Computed values

formula & space group & case & functional & remark & result \\
\hline
gas-phase reaction Hf(OMe)3(OtBu) → Hf(OMe)2(OtBu) + OMe & - & - & PBE0-D3(BJ) & not checked against measurements & reaction enthalpy for bond cleavage at 298 K 463.1 kJ/mol; entropy change of the reaction at 298 K and 1 bar 191 J/(mol K) \\
gaseous P(NMe2) & - & name: (dimethylamido)phosphorus & ωB97X-D3(BJ) & - & net atomic charge of phosphorus in the Hirshfeld scheme -0.05 e; net Hirshfeld charge on the dimethylamide ligand 0.05 e \\
rock salt Al0.67Sc0.33N with Ca on 18.8% of the cation sites and compensating vacancies on 6.25% of the N sites & - & stress-free, one quasi-random Al23Sc16Ca9N45 cell & r2SCAN+rVV10 & - & effective CN of Al 4.4; average bond distance of Al to its bonded neighbors 1.973 Å; effective CN of Sc 5.1; average bond distance of Sc to its bonded neighbors 2.195 Å; effective CN of Ca 5.1; average bond distance of Ca to its bonded neighbors 2.387 Å \\
O-deficient site (V_O) with added H close to the a-Al$_{2}$O$_{3}$/a-InGaZnO$_{4}$ interface & - & z = 5.1 Å into amorphous Al$_{2}$O$_{3}$, with z = 0 at interface 2 & DFT-HSE06 & one site in one model; the passivant doesn't stay bonded at the defect; this method missed its lab check & isotropic Al-27 hyperfine coupling constant of the atom with the largest spin density, charge state +2 653.2 MHz \\
aqueous [Cu(CN)3]²⁻ & - & trigonal planar, singlet, ligand bound by 3 C; ligand, in any protonation state: cyanide & ωB97M-V/SMD//B3LYP-D4 with no outer waters & - & HOMO eigenvalue -8.597 eV; orbital energy of the possibly diffuse LUMO 1.096 eV; solvation energy from a continuum solvent model -696.5 kJ/mol; dipole moment in the center-of-mass frame 0.02 D \\
Mo (110), bare & - & tricarbonyl(trimethylenemethane)ruthenium adsorbed on a full inhibitor layer of butanethiol (bound by BuSH → C4H9S* + ½ H2; 5.9 per nm²), 10 Pa gas pressure, 1.54 nm² cell & transition-state theory on r2SCAN+rVV10 & not checked against measurements; with estimated vibrations & log10 of the equilibrium fractional coverage by the intact molecule at 250 °C, ignoring reactions -10.8 \\
reaction C2* → 2 C* on Si-terminated C54-TiSi2(111) & - & - & harmonic transition-state theory on optB88-vdW//rev-vdW-DF2 & the same calculation in rev-vdW-DF2 missed its lab check on barriers & log10 k$_{fwd}$ (s⁻¹) at 200 °C 3.1; log10 k$_{fwd}$ (s⁻¹) at 300 °C 4.9; log10 k$_{fwd}$ (s⁻¹) at 400 °C 6.1 \\
dissociative attachment process e + MoO$_{2}$(OH) → O⁻ + MoO(OH) in the gas phase & - & - & B2GP-PLYP-D3(BJ)//ωB97X-D3(BJ) & not checked against measurements & thermodynamic threshold (T = 0 K) 5.14 eV \\
isolated neutral Ge–Sr diatomic system & - & lowest-energy state found, with respect to the isolated atoms & scalar-relativistic MP2 & not checked against measurements & two-body interaction energy at 2.6 Å separation -0.864 eV \\
amorphous InGaZnO_x (In/Ga/Zn molar ratio 3/1/1) & - & In atom (with a share of the trapped electrons; neighbours O at 2.15, 2.19, 2.27 and 2.31 Å; nearest metal In at 2.78 Å; 1.77 Å from the defect) at an O vacancy holding one H (charge -1; as H on metal; the missing O was bonded to 3 In; nearest metals In at 1.8 Å, In at 2.0 Å, In at 2.5 Å, Zn at 2.6 Å and In at 3.6 Å) & LAK on r2SCAN geometries & such values missed their lab check, which had only other elements; a learned potential made the glass; metals trap two of the electrons, and in HSE06 such forms are almost never as stable as charge +1 & quadrupole coupling constant C_Q of ¹¹⁵In -225 MHz; EFG asymmetry parameter η 0.57 \\
SiC & P63mc & C on Si's site at the stacking fault (4,1) on (0001), 4H polytype, Zhdanov numbers counted towards the Si face, charge 0 & r2SCAN (VASP) & not checked against measurements & segregation energy E$_{seg}$ from a cubic site in the bulk to the site nearest the stacking-fault plane (negative values indicate attraction) 0.015 eV; ΔE$_{seg}$ (most stable site near the fault vs. bulk cubic site, < 0 if bound) -0.011 eV \\
CH$_{3}$CHCH(ads) → CH$_{3}$CCH(ads) + H(ads) on the Ru(10$\bar{1}$5) surface & - & - & rev-vdW-DF2 & not checked against measurements & energy change of the surface reaction, each species adsorbed on its own -0.70 eV \\
SF6 adsorbed on bare Ir(111) & - & coverage 0.98 per nm², intact & r2SCAN+rVV10 & at best metastable, as a reacted form is lower in r2SCAN+rVV10 & Bader net charge on the adsorbed molecule or its fragments -0.05 e; ΔΦ -0.15 eV \\
α-alumina & R$\bar{3}$c & $\mathrm{Ge_{Al}}$–$\mathrm{Si_{Al}}$ pair, in the q = 0 charge state & DFT-r2SCAN & such values missed their lab check & initial-state O 1s core-level shift (CLS) in binding energy vs. pristine bulk, mean over 3 atoms 1.5 Å from the defect centre 0.12 eV; initial-state O 1s core-level shift (CLS) in binding energy vs. pristine bulk, mean over 3 atoms 2.8 Å from the defect centre -0.49 eV; initial-state O 1s core-level shift (CLS) in binding energy vs. pristine bulk, mean over 3 atoms 2.9 Å from the defect centre 0.39 eV; initial-state O 1s core-level shift (CLS) in binding energy vs. pristine bulk, mean over 2 atoms 4.6 Å from the defect centre -0.34 eV \\
tetragonal (P42/nmc) ZrO$_{2}$ co-doped with Gd on 12.5% and Ce on 6.25% of the cation sites, with compensating vacancies on 3.12% of the O sites & - & σ = 0, single SQS configuration, Zr$_{26}$Gd$_{4}$Ce$_{2}$O$_{62}$ & r2SCAN+rVV10 & - & effective CN of Gd 7.5; average bond distance of Gd to its bonded neighbors 2.347 Å; effective CN of Zr 6.7; average bond distance of Zr to its bonded neighbors 2.155 Å; effective CN of Ce 7.7; average bond distance of Ce to its bonded neighbors 2.310 Å \\
isolated neutral K–Te diatomic system & - & most stable electronic state found & scalar-relativistic r2SCAN & - & HOMO energy at 1.2 Å -2.08 eV; HOMO energy at 1.3 Å -3.00 eV; HOMO energy at 1.4 Å -2.99 eV; HOMO energy at 1.5 Å -2.99 eV; HOMO energy at 1.6 Å -3.02 eV; HOMO energy at 1.8 Å -3.18 eV \\
clean TiN (100) facet & - & reaction C6H6 → C6H5* + H* (by C-H scission, on the surface's metal atoms), 1.16 nm² supercell & r2SCAN+rVV10 & its electronic state is in doubt & d$_{TS}$(C–H) of the bond cleaved in the reaction 1.70 Å; lower bound on the imaginary frequency of the transition state 779 1/cm; ZPE(TS) − ZPE(separated reactants) -0.20 eV \\
gaseous InH2 & - & name: indium dihydride & CCSD(T)//ωB97X-D3(BJ) & not checked against measurements & vertical ionization potential 7.56 eV; AIE 6.68 eV; vertical electron affinity EA_v 0.98 eV; adiabatic electron affinity E$_{ea}$ 1.41 eV; vertical electron detachment energy of the anion 1.71 eV \\
low-density a-InGaZnO$_{4}$ model with ρ = 5.24 g·cm⁻³ & - & In atom (bonded to 5 O at 2.02 to 2.53 Å), quenched, defect-free, sample ID 3 & DFT-r2SCAN & such values missed their lab check, which had only other elements; a learned potential made the glass & quadrupole coupling constant C_Q of ¹¹⁵In -391 MHz; EFG asymmetry parameter η 0.40 \\
RhO(Me-amd)* decomposition to RhO* and Me-amd* on Rh(111) & - & Me-amd: N,N'-dimethylacetamidinate & harmonic transition-state theory on r2SCAN+rVV10//rev-vdW-DF2 & the same calculation in rev-vdW-DF2 missed its lab check on barriers; the slab's lower magnetic state isn't used & log10 k$_{fwd}$ (s⁻¹) at 200 °C 6.5; log10 k$_{fwd}$ (s⁻¹) at 300 °C 7.8; log10 k$_{fwd}$ (s⁻¹) at 400 °C 8.8; log10 of the reverse rate constant in s⁻¹ at 300 °C, per site at unit coverages 11.3 \\
freestanding ZrO$_{2}$ membrane with (111) faces and 2 cation layers, derived from the monoclinic P21/c polymorph & - & surface loading of 4 H$_{2}$O for every 49 Å² of each face & r2SCAN on r2SCAN+rVV10 geometries & the same calculation in r2SCAN+rVV10 missed its lab check & surface formation energy (mean of both faces, relative to the crystal and free H2O at 0 K) -0.2 J m-2; total-energy change on adsorption per H$_{2}$O added to the pristine slab (negative if stabilizing) -1.163 eV \\
amorphous SiO$_{2}$ surface with an OH density of 4.1 nm⁻² & - & reaction O-H* + Ru(tmm)(CO)3 → O-Ru(CO)3(tmm·H)* (Ru(tmm)(CO)3 = tricarbonyl(trimethylenemethane)ruthenium) at a full inhibitor layer of butylphosphonic acid (bound by BuPO3H2 + OH* → PC4H10O3* + H2O; 3.4 per nm²), less one molecule per cell,, 1.45 nm² supercell & optB88-vdW//r2SCAN+rVV10 & not checked against measurements; one patch of a glass that a learned potential made; the slab has a lower form & transition-state energy relative to the separated reactants 0.74 eV; activation barrier from the adsorbed state 1.69 eV; transition-state energy difference between the inhibited and uninhibited surfaces (inhibited − uninhibited, each at its best site) 0.84 eV; final-state energy with products adsorbed, relative to reactants at infinite separation -0.19 eV \\
beta-silicon nitride & - & $\mathrm{Zr_{Si}}$ defect, charge -1, spin 1/2, about Cs symmetry, nucleus: Si with 4 N at 1.65 to 1.75 Å, 3.06 Å from the atom with the most spin, mean of 2 alike & DD-PBE0 on HSE06 geometries & - & Voronoi atomic spin population ρ 0.012 electrons \\
thermal ALD of Al3Sc on Al/Sc-terminated Al3Sc(111) from ScCp3, then Al(CH3)3, then H2 & - & doses: 10 Pa for 2 s then 100 Pa for 10 s then 100 Pa for 10 s, with 5 s purges & a mean-field microkinetic model on rev-vdW-DF2 (worse than guessing on published processes) & this model missed its lab check; the precursor already loosens a ligand as it lands; the model has no sink for the precursor's carbon, so any that stays limits growth; saturation is unsure, as dense layers rebuild the surface; no growth of Al3Sc, with solid Sc4C3 favoured; that may be false, as this functional puts deposition too far uphill & net Al growth per cycle at 100 °C 0.00 atoms/nm²; net Sc growth per cycle at 100 °C 0.00 atoms/nm² \\
amorphous HfO2 with 6.7 OH per nm² & - & C atom (in CH3; bonded to 3 H, and to O of the surface) of reacted CH2 (turned into CH3 (with H from the slab, on O)), coverage 0.84 per nm² & r2SCAN ΔSCF on r2SCAN+rVV10 geometries & its lab check passed, but had no case like this; one small patch, and a learned potential made the glass; other products may be lower & carbon 1s ionisation energy referred to the adsorbate-free surface's vacuum level after calibration against a single measured line 290.54 eV \\
the aqueous oxidation of the Si-Si bond of Si(GeH3)(SiH3)(OH)-SiH3 (a cluster model of SiGe) by HO2⁻ & - & 3 further explicit waters, etchant at 1 mol/L, multistep oxidation & ωB97M-V/C-PCM//B3LYP-D4 & this method missed its lab check & Gibbs free energy of the reactant complex relative to the separated reactants at 25 °C -19.1 kJ/mol; relative Gibbs energy of TS1 (Si-O formation, 25 °C, separated reactants taken as zero) 8.2 kJ/mol; free energy ΔG of the reaction intermediate referenced to infinitely separated reactants (adduct, 25 °C) -18.6 kJ/mol; ΔG(25 °C) for separated reactants → TS2 (Si–Si and O–O cleavage with Si–O formation and H transfer) 3.8 kJ/mol; product-complex free energy at 25 °C, referenced to the free reactants -540.6 kJ/mol \\
P21/c ZrO$_{2}$ co-doped with 3.12% Al on the cation sublattice and 1.56% F on the anion sublattice & - & σ = 0, single SQS configuration, Zr$_{31}$AlO$_{63}$F & DFT-HSE06 & - & mean static k value at fixed strain 19.0; lowest eigenvalue of the clamped static dielectric tensor 16.1; ε$_{2}$^S (static, ε$_{1}$^S ≤ ε$_{2}$^S ≤ ε$_{3}$^S, principal values) 19.8; highest principal component of the static clamped-strain permittivity 21.0 \\
amorphous In-Zn-O with In:Zn = 1:3 & - & Zn atom (bonded to 4 O; 2.35 Å from the defect) at interstitial H (charge -1; as a hydroxyl; nearest metals Zn at 2.4 Å, In at 2.5 Å, Zn at 2.6 Å, In at 2.6 Å and Zn at 2.8 Å) & DFT-r2SCAN & such values missed their lab check; a learned potential made the glass; metals trap two of the electrons, and in HSE06 such forms are almost never as stable as charge +1; includes a lasting rearrangement of the glass & C_Q(⁶⁷Zn) -17.3 MHz; EFG asymmetry parameter η 0.30 \\
isolated neutral Be–Re diatomic system & - & lowest state found, E$_{int}$/V$_{nn}$, with V$_{nn}$ the nuclear repulsion energy & scalar-relativistic r2SCAN & not checked against measurements; lacks spin-orbit coupling, which matters here & screening function χ at an internuclear separation of 0.7 Å 0.0258; screening function χ at an internuclear separation of 0.8 Å 0.0177; screening function χ at an internuclear separation of 0.9 Å 0.0121; screening function χ at an internuclear separation of 1 Å 0.00839; screening function χ at an internuclear separation of 1.1 Å 0.00576; screening function χ at an internuclear separation of 1.2 Å 0.00392 \\
PdY & Cmcm & (111) single crystal, in-plane transport perpendicular to [1$\bar{1}$0], fully diffuse surface scattering (p = 0) & r2SCAN + a Boltzmann size-effect model & not checked against measurements; its bulk resistivity comes from a calculation that missed its lab check & square-wire resistivity at 295 K and 5 nm linewidth 34.6 μΩ cm; square-wire resistivity at 295 K and 10 nm linewidth 23.8 μΩ cm; square-wire resistivity at 295 K and 20 nm linewidth 18.2 μΩ cm \\
aqueous [Hf(C3H2O4)(OH)4]²⁻ & - & octahedral, singlet, ligand bound by 2 carboxyl O; ligand, in any protonation state: malonate & ωB97M-V/SMD//B3LYP-D4 with 12 explicit outer waters & - & sum of IAO charges on the outer-shell water molecules -0.66 e \\
clean Si(100)-p(2×2) surface with asymmetric dimers & - & intact adsorbed BH3, coverage 0.85 × 10¹⁴ cm⁻² & r2SCAN on r2SCAN+rVV10 geometries & partly dissociated, with a bond stretched by over 18% & adsorbate-induced VL shift vs. the surface before adsorption 0.06 eV \\